DFT results

compound & space group & case & theory & remark & result \\
\hline
tetragonal Sn$_{16}$Cd$_{7}$Be$_{8}$SrP$_{32}$ (201) & No. 81 & - & r²SCAN & may be polar & surface formation energy 0.8 J/m² \\
tetragonal Ho$_{2}$VO$_{8}$P & No. 119 & - & r²SCAN & 4f moments left out & net magnetic moment μ 0.0 μB/atom \\
KMgSb & P4/nmm & - & r²SCAN & - & ρ 3.22 g/cm³; formation energy with respect to competing phases -125 meV atom⁻¹; cohesive energy (E$_{coh}$) 2.45 eV/atom \\
BaCaAg3 & Cmcm & - & r2SCAN+rVV10 & - & bulk modulus 39 GPa \\
monoclinic PdNiCa$_{3}$ (001) & No. 11 & spin-restricted & r²SCAN & - & WF 2.8 eV \\
tetragonal Sn$_{3}$AuRb (112) & No. 107 & - & r²SCAN & - & surface formation energy 0.4 J/m² \\
orthorhombic Al$_{2}$Cr$_{3}$B$_{2}$ & No. 65 & spin-restricted & r²SCAN & - & ρ 5.26 g/cm³; cohesive energy (E$_{coh}$) 4.47 eV/atom; total DOS at the Fermi energy 1.135 per eV per atom \\
orthorhombic Zn$_{11}$Mn$_{3}$ & No. 71 & - & r²SCAN & the magnetic order is undecided & net magnetic moment μ 0.0 μB/atom \\
tetragonal Al$_{2}$MgGeN$_{4}$ & No. 121 & - & the study of doping limits (r2SCAN, against HSE06's band edges) & - & n-type Fermi-level limit below E$_{C}$ 1.66 eV; Fermi-level limit for hole doping, measured upward from the top of the valence band 2.07 eV; larger of the n-type and p-type doping limits 2.07 eV \\
orthorhombic ZnPdSr & No. 74 & spin-restricted & r²SCAN & - & calculated E$_{gap}$ 0.0 eV \\
HfSeI & P42/mmc & (001) surface & r2SCAN+rVV10 & - & IP 4.4 eV \\
orthorhombic In$_{5}$Pd$_{2}$Sr & No. 71 & - & r²SCAN & - & shear modulus of elasticity 29 GPa; modulus of elasticity 77 GPa \\
Ba6ThO8 & Fm-3m, #225 & - & r²SCAN & - & bulk modulus 72 GPa \\
cubic Sc$_{2}$Pt$_{2}$O$_{7}$ & No. 227 & - & derived from HSE06, and from the study of doping limits (r2SCAN, against HSE06's band edges) & - & energy difference between the n-type and p-type doping limits 2.77 eV \\
antiperovskite InY$_{3}$C (100) & - & - & r²SCAN & - & surface formation energy 1.2 J/m² \\
hexagonal GaCo$_{3}$ & No. 194 & - & r²SCAN & - & net magnetic moment μ 1.3 μB/atom \\